Calculated properties

With DFT-r2SCAN, we obtain for monoclinic Ru7Si2O12 (C2/c) (on the lattice of Fe7Si2O12) (remark: doubtful: the cells may be in different spin or electronic states, so their differences needn't come from the stated change; without LO-TO splitting) an ω_max(Γ) of 903 cm-1.